Crystal & Space group & System & Method & Maximum host-atom displacement Δr_max [Å] \\
\hline
NiAl & R-3m & neutral C interstitial, 32-atom cell & GGA-PBE & 0.106 \\